First-principles data

- Ru(0001), with a quarter layer of O in hcp hollows (2×2), C atom (bonded to 3 H and Si; one of 3 alike) of intact adsorbed SiHMe3, coverage 0.99 per nm²: RPBE ΔSCF on r2SCAN+rVV10 geometries (remark: its lab check passed, but had no case like this; at best metastable, as a reacted form is lower) carbon 1s electron binding energy below the Fermi level after calibration against a single experimental peak 284.22 eV
- α-cristobalite SiO2(101) with 4.9 single silanols per nm², C atom (in a molecule with no bond to the surface; bonded to 3 H and S) of intact adsorbed MeSO3H, coverage 0.61 per nm²: PBEsol ΔSCF on r2SCAN+rVV10 geometries (remark: its lab check passed, but had no case like this) C 1s XPS peak position on a binding-energy scale zeroed at the adsorbate-free surface's vacuum level and calibrated with one measured line 291.21 eV